Simulation summary

compound; symmetry; system; functional; remark; result
single Y atom inserted into an organosilicate glass network (SiCOH) with a 2:3 ratio of methyl groups to Si atoms; -; charge state q = +1, arithmetic mean over cells; r2SCAN; the glass is a bond-switching model; "Bader charge of Y (at the start of migration) 2.24 e; net spin moment (at the start of migration) 0 μB; distance from Y to its nearest atom (at the start of migration) 2.03 Å; strain energy of the glass (at the start of migration) 9.03 eV"
Mo; #229; Mo-site Y at the energy barrier top for 1/2[1-11] shear on (110); r2SCAN; -; "Bader charge of Y (on the site nearest the fault plane) 1.28 e; distance from Y to its nearest atom (on the site nearest the fault plane) 2.825 Å; Bader charge of Y (far from the fault) 1.24 e; distance from Y to its nearest atom (far from the fault) 2.809 Å; relaxation volume (far from the fault) 7.7 Å³"
amorphous Si3N4 with one added Y atom; -; in the +3 charge state, mean over the most stable site of each cell; r2SCAN; "a learned potential made the glass; the guest binds to a flaw of the glass in some cells"; "Bader charge of Y 2.12 e; net spin moment 0 μB"
α-cristobalite SiO2 (101) with silanol number αOH = 4.9 nm⁻² (single silanols); -; "Y atom (in Cl3H2HfO2Y; bonded to 2 O, and to 4 O of the surface) of the adsorbed product of the step Y-O-H* + HfCl4 → Y-O-HfCl3* + HCl (earlier: YCp3 binds at O-H and loses Cp as CpH, then H2O replaces the grafted group's Cp with OH, releasing CpH (twice)), adsorbate coverage of 0.61 per nm²"; r²SCAN on r²SCAN+rVV10 geometries; "one OH had gained or lost an atom beforehand, which the equation doesn't show; the product may have lower forms"; "Bader charge of Y (ground state) 2.29 e; Bader charge of Y (with the core hole, counting its charge) 2.64 e; adsorbate's gain of Bader electrons with the core hole (which overstates the charge transfer) 0.40"